Calculated properties

In the lab, AgGaTe2 (I-42d) shows a band gap of 1.32 eV (chalcopyrite, 298 K, direct). Calculations on AgGaTe2 (I-42d) with LDA yield a calculated minimum direct energy gap of 0.273 eV.

Calculations on Y2S2Te (P-3m1) with r²SCAN yield a wavenumber of the lowest-lying optical phonon at the Brillouin zone centre (negative if imaginary) of 84.97 cm-1.

Calculations on Ni4Al3 (I4/mmm) with PBEsol yield a density of electronic states g(E) within roughly 0.2 eV on either side of the Fermi level of 0.617 states/eV per atom.

With PET-OMat-S (machine-learned potential), we obtain for Zn2GeSiN4 (I-42m) an arithmetic mean of the Voigt and Reuss shear moduli of 104.9 GPa, a VRH-averaged elastic modulus E of 263.2 GPa, an elastic constant C11 of 264.9 GPa, an elastic constant C12 of 142.9 GPa, an elastic constant C13 of 128.7 GPa and an elastic constant C33 of 278.0 GPa.

With PBEsol, we obtain for YbRbSe2 (P63/mmc) a Debye temperature ΘD from the average sound velocity of 220.5 K.

With MACE-MPA-0 (machine-learned potential), we obtain for Cu2RuAl2 (I4/mmm) an arithmetic mean of the Voigt and Reuss shear moduli of 86.41 GPa, a VRH-averaged elastic modulus E of 218.6 GPa, an elastic constant C11 of 259.3 GPa, an elastic constant C12 of 114.8 GPa, an elastic constant C13 of 106.7 GPa and an elastic constant C33 of 223.0 GPa.

With HSE06, we obtain for Y3O (P6322) a V/N of 23.6 A^3/atom.

With r²SCAN, we obtain for In3Cu12Fe (P4/mmm) (+4.5% strain applied along the [100] axis) (remark: doubtful) a strain energy of 3.033 meV/atom.

With PBE0@PBE, we obtain for GaAl2PAs2 (Imm2) (-1% biaxial strain in the (100) plane) a calculated minimum direct energy gap of 3.080 eV.

Calculations on HfBaN2O8 (P-3) with r²SCAN yield a V/N of 12.3 A^3/atom.

With TM, we obtain for BiAl2IrO8 (Cmmm) (remark: doubtful: it includes the strain energy of another functional's geometry) an E_form of -1.77 eV/atom.

Calculations on Ti2Al3Ta2 (R-3m) with HSE06 yield an E_form of -0.08 eV/atom.